{"formula": "isolated Ag adatom on Ag(111) biaxially stretched by 3%", "xc": "r2SCAN+rVV10", "d_min(adatom–Ag) at the lowest-energy adsorption site [Å]": 2.71, "had at the global-minimum site (zero at the clean surface's outermost atom) [Å]": 2.05, "Bader partial charge at the energetically preferred site [e]": -0.01, "absolute Hirshfeld spin moment of the adatom at its most stable site [Bohr magnetons]": 0.00, "ΔE_hcp-fcc [eV]": 0.008}
{"formula": "a single Cu adatom on two layers of pseudomorphic Ag on Mo(110)", "xc": "r2SCAN+rVV10", "remark": "probably depends on the cell's size; the added element's arrangement is assumed", "d_min(adatom–Ag) at the saddle point of the lowest-energy hopping path [Å]": 2.48, "height above the topmost atom of the clean surface at the saddle point of the lowest-barrier hop [Å]": 1.95, "q_Bader(TS), lowest-barrier hop [e]": 0.05, "absolute Hirshfeld spin moment of the adatom at the saddle point of the easiest hop [Bohr magnetons]": 0.00}
{"formula": "a single Pt adatom on one layer of pseudomorphic Ag on Pt(111)", "xc": "PBEsol", "remark": "the added element's arrangement is assumed", "d_min(adatom–Ag) at the lowest-energy adsorption site [Å]": 2.60, "had at the global-minimum site (zero at the clean surface's outermost atom) [Å]": 1.97, "Bader partial charge at the energetically preferred site [e]": -0.32, "absolute Hirshfeld spin moment of the adatom at its most stable site [Bohr magnetons]": 0.00, "ΔE_hcp-fcc [eV]": 0.067}
{"formula": "a single Cu adatom on one layer of pseudomorphic Ag on Ru(0001)", "xc": "r2SCAN+rVV10", "remark": "the added element's arrangement is assumed", "d_min(adatom–Ag) at the saddle point of the lowest-energy hopping path [Å]": 2.47, "height above the topmost atom of the clean surface at the saddle point of the lowest-barrier hop [Å]": 1.96, "q_Bader(TS), lowest-barrier hop [e]": 0.09, "absolute Hirshfeld spin moment of the adatom at the saddle point of the easiest hop [Bohr magnetons]": 0.00}